Al2Zn2Ce [I4/mmm], substitutional Ag impurity at the Zn site, 1 in every 10 substituted
functional: PBEsol
lattice constant a: 4.167 Å
lattice constant c: 10.75 Å
mean distance from the doped site to its 5 nearest neighbours: 2.548 Å
change in volume per atom: 0.997 %

HfGa2-type Al2Ti, substitutional Mg impurity at the Ti site, with 5% magnesium
functional: r2SCAN
lattice constant a: 3.957 Å
lattice constant c: 24.19 Å
mean distance from the doped site to its 12 nearest neighbours: 2.852 Å
change in volume per atom: 0.504 %